* BaLa2O4 (space group Fd-3m), substitutional yttrium on the barium site, growth conditions most conducive to defect formation: r2SCAN with HSE06 band edges (remark: further charges may be stable) defect formation energy of the +1 charge state for EF at the valence band edge -2.63 eV, defect formation energy of the -1 charge state for EF at the valence band edge 7.36 eV